Computed values

Q: What does vdW-DF2 give for Ta2CrCo3 (space group R-3m, rhombohedral)?
A: The heat of formation is -0.2 eV per atom.

Q: What does r²SCAN give for Al5N3O3 (space group Pmm2)?
A: The heat of formation is -2.3 eV per atom.

Q: What does HSE06 give for TaTiW2 (space group P2/m, monoclinic)?
A: The heat of formation is 0.0 eV per atom.

Q: What does r²SCAN give for TiMoAl2 (space group Imm2, orthorhombic)?
A: The heat of formation is -0.3 eV per atom.